Computed values

An In atom (bonded to 5 O and 1 H; to 6 O without the defect; 2.36 Å from the defect) at an O vacancy holding two H (charge +2; as one H on metal and a hydroxyl; the missing O was bonded to 4 In; nearest metals In at 2.0 Å, In at 2.1 Å, In at 2.4 Å, In at 2.6 Å and In at 3.5 Å) in amorphous In-Zn oxide (In:Zn = 1:1) was studied in r²SCAN (remark: not checked against measurements; a learned potential made the glass; without the cell's charged background, about 0.2 eV higher per unit of positive charge; with the core hole its sign may differ), where its initial-state In 1s core-level shift (CLS) from the mean In binding energy in the defect-free film equals -0.41 eV and its In 1s binding energy shift without final-state effects, relative to the same atom in the absence of the defect equals 0.42 eV.
Within PBE0-D3(BJ)/SMD//B3LYP-D4, the aqueous cleavage of the Ge-H bond of GeH(GeH3)F-H (a cluster model of germanium) by F⁻ (3 further explicit waters, etchant at 1 mol/L, associative path) (remark: this method missed its lab check; no saddle was found, so a constrained structure stands in for it; in ωB97M-V/SMD it lies below a neighboring minimum, so is no barrier from that side) is found to have a relative Gibbs energy of TS1 (Ge-F formation, 25 °C, separated reactants taken as zero) of 35.0 kJ/mol.
the gas-phase dissociative electron attachment e⁻ + GaMe2(NC4H8) → GaMe(NC4H8) + CH3⁻ (ligand: pyrrolidino) was studied in PBE0-D3(BJ)//ωB97X-D3(BJ) (remark: not checked against measurements), where its thermodynamic threshold energy at 0 K equals 3.26 eV.
An O atom (bonded to 1 In and 3 Ga; to 1 In and 2 Ga without the defect; 2.75 Å from the defect) at an O vacancy holding two H (charge 0; as two H on metals; the missing O was bonded to 2 In, 1 Ga and 1 Zn; nearest metals Zn at 2.0 Å, Ga at 2.4 Å, In at 2.5 Å, In at 2.5 Å and Ga at 3.3 Å) in amorphous InGaZnO4 of low density (4.75 g/cm³) was studied in r²SCAN (remark: such values missed their lab check; a learned potential made the glass), where its nuclear quadrupole coupling constant C_Q of ¹⁷O equals 3.03 MHz and its quadrupole asymmetry parameter η equals 0.21.
Within DD-r2SCAN, a B interstitial in monoclinic HfO2 (net magnetization 0 μB (q = +3), 1 μB (q = +2), metastable geometry for q = +2) (remark: one charge is never the lowest (negative U)) is found to have a (+3/+2) defect level above the top of the valence band of 5.51 eV and a (+3/+2) defect level below the bottom of the conduction band of 1.07 eV.
a single B dopant replacing a host atom 2.5 Å under the Cu(110) surface was studied in rev-vdW-DF2 (remark: this method missed its lab check on pure metals), where its ΔE for host + BH3(g) → host with B in place of one Cu + 3/2 H2(g) + Cu(s) equals 0.62 eV.
Si(100)-(2×1) with one Cl on each dimer atom and adsorbed CH4 (molecularly adsorbed at 0.85 per nm²) was studied in r2SCAN+rVV10, where its surface distortion energy equals 0.00 eV, its adsorbate contribution to the deformation energy equals 0.00 eV, its interaction energy (E_int) of the distorted fragments, adsorbate and surface equals -0.11 eV, its nonlocal correlation contribution to the adsorption energy (dispersion) equals -0.07 eV, its change in zero-point energy upon adsorption equals 0.02 eV and its highest-frequency harmonic mode of the adsorbate equals 3151 1/cm.
Within scalar-relativistic r2SCAN, an isolated pair of neutral Ne and Zr atoms (lowest electronic state found, positive if the Zr end is positive) is found to have a net electric dipole at a pair distance of 0.2 Å of 2.24 D, a net electric dipole at a pair distance of 0.25 Å of 2.57 D, a net electric dipole at a pair distance of 0.3 Å of 3.02 D, a net electric dipole at a pair distance of 0.35 Å of 3.37 D, a net electric dipole at a pair distance of 0.4 Å of 3.55 D and a net electric dipole at a pair distance of 0.45 Å of 3.52 D.
anatase TiO2 with 3 Ga for Ti and 3 Ta for Ti in 8 formula units (one quasi-random cell, stress-free, space group P1) was studied in r2SCAN+rVV10 (remark: not checked against measurements), where its maximum displacement d_max of O from its ideal site equals 0.65 Å.
cubic SiC (3C, F-43m) with 3.7% of the carbon atoms replaced by boron (1.8×10²¹ cm⁻³) (periodic neutral impurities, r2SCAN lattice of the undoped host, spin-orbit coupling neglected) was studied in r²SCAN (remark: not checked against measurements; its carriers are neither clearly free nor bound), where its EC(doped) − EC(undoped) with the host cores aligned equals 0.085 eV, its spectral weight PKm(k) of the conduction band edge state equals 99 %, its B contribution to the conduction band minimum equals 1.4 % and its CBM exchange splitting ΔEex (minority − majority) equals 0.008 eV.
Within RPBE//r2SCAN+rVV10, the etch step (*N)2GeF2 + H2O(g) → (*N)GeF2(OH) + *NH (H2O breaking the Ge-N back bond; once the site has reacted with 1 HF; Ge in place of the reacting Si atom; the site also has a dative bond to *NH2) on β-Si3N4(0001) with a mixed termination of 6.0 NH2 nm⁻² and 6.0 NH nm⁻² (periodic slab with a lateral area of 1.50 nm²) (remark: not checked against measurements; other bonds change too) is found to have a relative energy of the product at the best site found (separated reactants as zero) of -0.44 eV.
an O vacancy in amorphous In-Ga-Zn oxide (In:Ga:Zn = 4:2:3) (168-atom sample no. 1, Fermi level at the conduction band minimum, against ½O2) was studied in r²SCAN (remark: a learned potential made the glass; not checked against measurements; corrected for the glass's own relaxation), where its formation energy at the most stable site in charge state +2 equals 1.90 eV.
Within B3LYP-D4/C-PCM, the second transition state in the aqueous cleavage of the Si-O bond of SiF3-OSi(NH2)3 (a cluster model of silicon oxynitride) by water (3 further explicit waters, in pure water, associative path; at this point: 2 H transfers) is found to have a r(Si–O_leaving) of 1.644 Å and a magnitude of the imaginary wavenumber of 596 1/cm.
Within harmonic transition-state theory on RPBE//rev-vdW-DF2, dissociation of adsorbed CH3Br into CH3* and Br* on Si-terminated TaSi2(10-12) (remark: the reactant is unbound in this method, so this means little) is found to have a log10 kf(200 °C) in s⁻¹ of 1.8, a log10 kf(300 °C) in s⁻¹ of 3.8 and a log10 kf(400 °C) in s⁻¹ of 5.1.
Within ωB97M-V//ωB97X-D3(BJ), the gas-phase reaction SiCl3(CH2CH2CH3) + cyclo[CH2SiH2CH2SiH2] → SiCl2(CH2CH2CH3)(CH2SiH2CH2SiH2Cl) (second reactant: a molecular model of a carbosilane ring of two Si; surface modeled: a low-k organosilicate) (remark: not checked against measurements) is found to have an enthalpy of reaction at 298 K of -105.5 kJ/mol, a free enthalpy of reaction ΔrG at 100 °C and 1 bar of -43.2 kJ/mol, a free enthalpy of reaction ΔrG at 200 °C and 1 bar of -25.1 kJ/mol, a free enthalpy of reaction ΔrG at 300 °C and 1 bar of -6.9 kJ/mol and a free enthalpy of reaction ΔrG at 400 °C and 1 bar of 11.4 kJ/mol.
Within r2SCAN+rVV10, the etch step (*O)3Si(CH3) + HF(g) → (*O)2SiF(CH3) + *OH (HF breaking the Si-O back bond) on α-cristobalite SiO2(101) with 4.9 single silanols per nm² (1.63 nm² cell) (remark: charges from the smooth valence density) is found to have a combined Bader charge at the saddle point of the atoms originally in the gas phase of -0.12 e and a total Bader charge of the gas-derived atoms in the adsorbed product state of -0.13 e.